r2SCAN meta-GGA gives SrPt5Sb (P-1, triclinic) a DOS near E_F (about ±0.4 eV) of 0.597 states/eV per atom.

DFT-LDA predicts that zinc-blende SnC (remark: doubtful: it includes the strain energy of another functional's geometry) has an alloy formation energy referenced to the Fd-3m phases of tin and carbon of 816.6 meV atom⁻¹.